Relaxed structures from a DFT study of the step O-H* + O-SiH2(NHtBu)* → (O)2SiH2* + tBuNH2 (earlier: SiH2(NHtBu)2 binds at O-H and loses NHtBu as tBuNH2) on amorphous InGaZnO4 with 6.9 OH per nm²

They can include metastable forms, forms that only their symmetry keeps from distorting, and reference structures, such as a clean host or a free molecule. Many lattices were held, and may come from another functional. Learned potentials proposed many of the starting structures, and made any amorphous part.

A slab (4 C, 12 Ga, 25 H, 12 In, 1 N, 55 O, 1 Si and 12 Zn atoms), relaxed in r2SCAN+rVV10 with the first 49 atoms held:
122
Lattice="10.829 0 0 0.3179 10.7511 0 0 0 25" pbc="T T F"
H 6.159 1.301 4.788
H 9.985 6.903 4.75
O 6.706 1.677 5.482
H 1.832 8.44 5.487
O 10.09 6.826 5.7
O 8.868 9.608 5.8
H 6.772 5.285 5.884
O 2.513 8.651 6.131
H 3.297 10.146 6.311
O 6.423 4.947 6.713
Zn 3.717 7.121 6.652
Zn 6.086 3.032 6.78
O 2.601 5.678 6.766
Zn 0.766 6.134 6.838
Ga 9.493 8.29 6.821
In 7.698 0.346 6.874
O 3.888 10.652 6.912
O 5.386 7.717 7.192
O 0.259 7.92 7.801
O 4.489 2.702 7.864
Ga 4.83 9.322 7.923
O 7.258 2.042 8.019
O 1.716 3.176 7.993
Zn 1.709 9.127 7.986
H 9.552 5.044 8.146
O 6.345 10.305 8.126
In 2.622 1.39 8.152
O 10.501 5.272 8.197
O 8.415 7.617 8.2
In 3.377 4.463 8.328
In 6.727 6.307 8.395
O 9.246 10.39 8.537
O 0.994 0.127 8.631
O 3.435 8.628 8.993
O 4.987 5.459 9.332
Ga 10.218 0.599 9.431
In 5.629 1.426 9.35
O 8.09 4.944 9.369
O 9.913 2.411 9.484
Zn 8.079 2.971 9.499
In 7.68 9.351 9.533
In 0.573 3.853 9.64
In 10.23 7.105 9.588
O 3.678 0.929 9.87
O 2.184 5.177 9.933
Zn 4.381 7.154 10.131
O 6.286 7.765 10.135
O 6.467 2.804 10.714
Zn 2.419 8.978 10.718
O 0.556 8.52 10.631
O 6.596 0.077 10.73
O 1.531 2.36 10.886
Zn 5.663 4.564 11.028
O 10.409 5.541 10.969
Ga 8.68 4.984 11.188
O 8.762 8.312 11.231
O 9.951 0.356 11.285
Ga 2.891 1.186 11.621
O 3.295 7.322 11.65
Ga 7.097 7.533 11.825
Ga 10.281 9.348 11.858
O 8.915 3.313 11.967
In 2.284 5.441 12.035
O 7.176 5.704 11.977
O 3.038 10.105 12.086
In 10.762 2.178 12.24
In 6.549 1.258 12.365
O 4.242 4.613 12.377
O 4.464 1.654 12.602
Zn 4.085 8.596 12.927
O 6.001 8.444 12.958
O 1.647 1.349 13.241
O 0.975 4.076 13.313
Ga 4.7 3.254 13.491
O 1.304 6.624 13.579
O 10.791 9.642 13.615
O 6.595 2.97 13.794
Ga 8.412 3.405 13.77
O 7.374 0.041 13.876
H 1.858 7.287 14.048
Zn 1.914 10.311 13.985
O 9.707 2.122 14.217
O 9.106 4.995 14.358
Ga 6.904 9.196 14.395
Zn 9.187 0.316 14.503
Ga 0.227 5.375 14.536
O 8.31 8.011 14.546
O 2.899 8.683 14.507
In 1.563 2.582 14.897
O 3.641 3.17 15.019
Zn 10.302 8.483 15.087
H 5.288 5.775 15.304
H 3.478 8.797 15.277
Ga 8.557 6.421 15.443
H 6.225 3.346 15.72
O 5.591 9.256 15.658
O 1.457 0.693 15.819
H 4.182 3.336 15.832
O 10.384 6.72 15.768
O 0.911 4.266 15.976
H 5.6 10.063 16.179
O 10.026 10.143 16.164
H 0.649 0.451 16.299
H 6.338 1.118 16.315
N 5.854 3.691 16.611
Si 5.897 5.433 16.624
H 8.334 2.558 16.787
H 0.426 4.304 16.805
O 7.388 6.055 16.756
H 9.382 10.07 16.874
H 4.838 1.298 17.255
C 5.929 1.373 17.302
C 6.358 2.793 17.675
C 7.89 2.85 17.748
H 5.061 5.915 17.743
H 6.299 0.646 18.032
H 8.226 3.863 17.984
H 8.271 2.165 18.513
H 4.66 3.202 18.955
C 5.751 3.197 19.013
H 6.082 4.195 19.314
H 6.055 2.494 19.791

A slab (4 C, 12 Ga, 25 H, 12 In, 1 N, 55 O, 1 Si and 12 Zn atoms), relaxed in rev-vdW-DF2 with the first 49 atoms held:
122
Lattice="10.829 0 0 0.3179 10.7511 0 0 0 25" pbc="T T F"
H 6.159 1.301 4.788
H 9.985 6.903 4.75
O 6.706 1.677 5.482
H 1.832 8.44 5.487
O 10.09 6.826 5.7
O 8.868 9.608 5.8
H 6.772 5.285 5.884
O 2.513 8.651 6.131
H 3.297 10.146 6.311
O 6.423 4.947 6.713
Zn 3.717 7.121 6.652
Zn 6.086 3.032 6.78
O 2.601 5.678 6.766
Zn 0.766 6.134 6.838
Ga 9.493 8.29 6.821
In 7.698 0.346 6.874
O 3.888 10.652 6.912
O 5.386 7.717 7.192
O 0.259 7.92 7.801
O 4.489 2.702 7.864
Ga 4.83 9.322 7.923
O 7.258 2.042 8.019
O 1.716 3.176 7.993
Zn 1.709 9.127 7.986
H 9.552 5.044 8.146
O 6.345 10.305 8.126
In 2.622 1.39 8.152
O 10.501 5.272 8.197
O 8.415 7.617 8.2
In 3.377 4.463 8.328
In 6.727 6.307 8.395
O 9.246 10.39 8.537
O 0.994 0.127 8.631
O 3.435 8.628 8.993
O 4.987 5.459 9.332
Ga 10.218 0.599 9.431
In 5.629 1.426 9.35
O 8.09 4.944 9.369
O 9.913 2.411 9.484
Zn 8.079 2.971 9.499
In 7.68 9.351 9.533
In 0.573 3.853 9.64
In 10.23 7.105 9.588
O 3.678 0.929 9.87
O 2.184 5.177 9.933
Zn 4.381 7.154 10.131
O 6.286 7.765 10.135
O 6.467 2.804 10.714
Zn 2.419 8.978 10.718
O 0.551 8.52 10.653
O 6.569 0.061 10.759
O 1.533 2.372 10.935
O 10.421 5.541 10.993
Zn 5.642 4.562 11.062
Ga 8.678 4.985 11.208
O 9.942 0.36 11.305
O 8.758 8.31 11.259
Ga 2.901 1.189 11.648
O 3.29 7.313 11.66
Ga 7.086 7.54 11.852
Ga 10.285 9.348 11.903
O 8.911 3.315 12.02
O 7.166 5.699 12.011
In 2.256 5.436 12.07
O 3.029 10.103 12.103
In 10.765 2.173 12.303
In 6.558 1.25 12.404
O 4.236 4.621 12.434
O 4.466 1.648 12.653
Zn 4.079 8.592 12.945
O 6 8.435 13.019
O 1.652 1.339 13.316
O 0.976 4.076 13.391
Ga 4.69 3.254 13.557
O 1.29 6.648 13.636
O 10.773 9.644 13.681
Ga 8.409 3.422 13.837
O 6.591 2.959 13.868
O 7.337 0.037 13.972
H 1.883 7.288 14.12
Zn 1.914 10.296 14.063
O 9.704 2.125 14.294
O 9.099 5.008 14.461
Ga 6.87 9.179 14.497
Zn 9.151 0.325 14.603
Ga 0.237 5.384 14.628
O 2.922 8.665 14.559
O 8.29 8.01 14.7
In 1.578 2.569 14.994
O 3.66 3.167 15.113
Zn 10.29 8.484 15.171
H 3.546 8.796 15.309
H 5.285 5.768 15.447
Ga 8.549 6.41 15.597
O 5.528 9.212 15.754
O 1.495 0.672 15.933
H 4.224 3.31 15.935
H 6.241 3.304 15.852
O 10.395 6.722 15.89
O 0.947 4.274 16.087
H 5.526 10.032 16.276
O 10.062 10.169 16.263
H 0.655 0.429 16.383
H 6.31 1.059 16.466
N 5.841 3.646 16.744
Si 5.884 5.403 16.774
H 0.405 4.267 16.895
O 7.394 6.019 16.929
H 8.322 2.502 16.965
H 9.421 10.088 16.99
H 4.791 1.252 17.4
C 5.891 1.322 17.455
C 6.324 2.747 17.827
C 7.86 2.797 17.925
H 5.044 5.874 17.908
H 6.254 0.593 18.198
H 8.202 3.815 18.171
H 8.226 2.104 18.702
H 4.595 3.171 19.084
C 5.695 3.159 19.159
H 6.03 4.161 19.471
H 5.983 2.446 19.947

A slab (4 C, 12 Ga, 25 H, 12 In, 1 N, 55 O, 1 Si and 12 Zn atoms), relaxed in PBEsol with the first 49 atoms held:
122
Lattice="10.829 0 0 0.3179 10.7511 0 0 0 25" pbc="T T F"
H 6.159 1.301 4.788
H 9.985 6.903 4.75
O 6.706 1.677 5.482
H 1.832 8.44 5.487
O 10.09 6.826 5.7
O 8.868 9.608 5.8
H 6.772 5.285 5.884
O 2.513 8.651 6.131
H 3.297 10.146 6.311
O 6.423 4.947 6.713
Zn 3.717 7.121 6.652
Zn 6.086 3.032 6.78
O 2.601 5.678 6.766
Zn 0.766 6.134 6.838
Ga 9.493 8.29 6.821
In 7.698 0.346 6.874
O 3.888 10.652 6.912
O 5.386 7.717 7.192
O 0.259 7.92 7.801
O 4.489 2.702 7.864
Ga 4.83 9.322 7.923
O 7.258 2.042 8.019
O 1.716 3.176 7.993
Zn 1.709 9.127 7.986
H 9.552 5.044 8.146
O 6.345 10.305 8.126
In 2.622 1.39 8.152
O 10.501 5.272 8.197
O 8.415 7.617 8.2
In 3.377 4.463 8.328
In 6.727 6.307 8.395
O 9.246 10.39 8.537
O 0.994 0.127 8.631
O 3.435 8.628 8.993
O 4.987 5.459 9.332
Ga 10.218 0.599 9.431
In 5.629 1.426 9.35
O 8.09 4.944 9.369
O 9.913 2.411 9.484
Zn 8.079 2.971 9.499
In 7.68 9.351 9.533
In 0.573 3.853 9.64
In 10.23 7.105 9.588
O 3.678 0.929 9.87
O 2.184 5.177 9.933
Zn 4.381 7.154 10.131
O 6.286 7.765 10.135
O 6.467 2.804 10.714
Zn 2.419 8.978 10.718
O 0.558 8.515 10.636
O 6.579 0.071 10.739
O 1.527 2.356 10.897
Zn 5.671 4.568 11.038
O 10.414 5.541 10.969
Ga 8.685 4.983 11.186
O 8.759 8.309 11.238
O 9.951 0.352 11.286
Ga 2.893 1.185 11.623
O 3.292 7.316 11.643
Ga 7.09 7.528 11.822
Ga 10.287 9.346 11.858
O 8.912 3.314 11.972
In 2.3 5.423 12.048
O 7.182 5.7 11.983
O 3.048 10.1 12.081
In 10.76 2.176 12.255
In 6.538 1.243 12.384
O 4.267 4.617 12.396
O 4.46 1.652 12.617
Zn 4.09 8.594 12.906
O 6.004 8.401 12.993
O 1.639 1.316 13.248
O 0.982 4.055 13.323
Ga 4.705 3.251 13.513
O 1.377 6.581 13.639
O 10.77 9.606 13.629
O 6.594 2.934 13.846
Ga 8.405 3.397 13.775
O 7.348 0.005 13.909
Zn 1.903 10.282 14.004
H 1.934 7.274 14.101
O 9.683 2.094 14.213
O 9.117 4.976 14.38
Ga 6.865 9.172 14.448
Zn 9.166 0.291 14.499
O 2.92 8.665 14.497
Ga 0.253 5.355 14.564
O 8.258 8.002 14.737
In 1.601 2.558 14.904
O 3.655 3.173 15.04
Zn 10.252 8.468 15.118
H 3.556 8.814 15.236
H 5.374 5.628 15.264
Ga 8.56 6.357 15.516
O 5.501 9.279 15.66
O 1.474 0.667 15.835
O 10.389 6.699 15.791
H 4.233 3.324 15.873
H 6.191 3.129 15.967
O 0.93 4.231 16.009
H 5.483 10.136 16.12
H 0.61 0.418 16.241
O 10.098 10.166 16.165
Si 5.886 5.321 16.645
N 5.677 3.576 16.75
H 6.171 0.968 16.811
H 0.34 4.181 16.779
O 7.429 5.828 16.811
H 9.476 10.113 16.91
H 4.458 1.237 17.294
C 5.508 1.319 17.627
H 7.996 2.458 17.681
H 5.028 5.933 17.701
C 5.859 2.765 17.977
H 5.652 0.656 18.496
C 7.309 2.832 18.462
H 3.873 3.255 18.72
H 7.599 3.871 18.694
C 4.92 3.273 19.065
H 7.451 2.216 19.368
H 5.165 4.307 19.36
H 5.003 2.635 19.961
